With DFT (r2SCAN), we obtain for Ag2InSn (space group Cmmm) (+2% biaxial strain in the (010) plane, other dimensions held) an average v_F of 11.64 10⁵ m/s, a strain energy per atom of 7.390 meV atom⁻¹ and a mean in-plane normal stress in the tension-positive convention of 2.737 GPa.
Calculations on PdMn (space group R-3m, rhombohedral) with DFT-PBEsol (remark: not the ground state; doubtful) yield an average v_F of 4.745 10⁵ m/s.
Calculations on NbTaP2 (space group Pmm2, orthorhombic) with SCAN (remark: doubtful) yield an average v_F of 3.778 10⁵ m/s.
With rSCAN, we obtain for hcp Zn (space group P63/mmc) (remark: doubtful) an average v_F of 15.30 10⁵ m/s.
With PW91, we obtain for CuNi (space group P-6m2, hexagonal) an average v_F of 3.442 10⁵ m/s.
With DFT-PBEsol, we obtain for tetragonal TiH2 (remark: doubtful) an average v_F of 2.404 10⁵ m/s.
Calculations on CoSe (space group P6_3/mmc, hexagonal) (-3.6% [0001] uniaxial strain, lateral dimensions fixed) with DFT-PBE (remark: doubtful) yield an average v_F of 3.461 10⁵ m/s.
Calculations on ZrN (space group P6_3/mmc, hexagonal) (under uniaxial strain of +0.75% in the [11-20] direction) with DFT (LDA) (remark: doubtful) yield an average v_F of 4.755 10⁵ m/s.
Calculations on Pb3Na (space group Pm-3m, cubic) with LDA (VWN) (remark: doubtful) yield an average v_F of 5.961 10⁵ m/s.
Calculations on CuNi3 (space group I4/mmm, tetragonal) with DFT-PBE yield an average v_F of 2.124 10⁵ m/s, a degree of spin polarisation around E_F of -68.33 %, a maximum local spin moment of 0.554 μB, a Drude ħω_p (rms average over x, y and z) of 5.277 eV, an unscreened plasma energy in the basal plane of 5.407 eV and an ω_p ∥ c of 5.008 eV.
With DFT-PBE, we obtain for FeTi (space group Pm-3m, cubic) (biaxially strained by +3.6% in the (001) plane, cell otherwise fixed) an average v_F of 3.908 10⁵ m/s, a strain energy per atom of 46.52 meV atom⁻¹ and a mean in-plane normal stress in the tension-positive convention of 14.71 GPa.
Calculations on Ga2HgSn (space group Cm) (on the lattice of HgPb2Sn) with DFT-PBEsol (remark: doubtful) yield an average v_F of 6.363 10⁵ m/s.
With DFT-PBEsol, we obtain for L12 NiAu3 (under 6 GPa) an average v_F of 5.044 10⁵ m/s.
With optB88-vdW, we obtain for Ga2NSb (space group P-4m2, tetragonal) an average v_F of 5.916 10⁵ m/s.
Calculations on Sn (space group Pm-3m, cubic) with DFT-PBEsol yield an average v_F of 13.47 10⁵ m/s.
Calculations on CaHgSTe (space group P4/mmm, tetragonal) (under 1.5 GPa) with DFT-PBE yield an average v_F of 9.325 10⁵ m/s.